Computed values

PBEsol run on (2×1) Si(001) with H termination everywhere else, band of the Si-H stretch of SiH2 bonded to Cl and Ge (2 modes per cell) at the reacting site after the step SiH2Cl2(g) → SiH2Cl* + Cl* (at neighbouring atoms of two dimers in one row (bare Ge and bare Ge)), 2.4 nm² cell (remark: not checked against measurements; the product may have lower forms; rough, from few k-points) finished: infrared band strength per cell, summed over the two in-plane axes = 160 km/mol
r2SCAN+rVV10 run on hydroxylated α-cristobalite SiO2(101) (single silanols, 4.9 OH/nm²), band of the torsion of OH bonded to Si (one mode per cell) at the reacting site after the step O-HfCl3* + NH3 → O-HfCl2(NH2)* + HCl (earlier: HfCl4 binds at O-H and loses Cl as HCl), 1.6 nm² cell (remark: not checked against measurements; the product may have lower forms) finished: IR intensity per cell with the field normal to the surface = 0.3 km/mol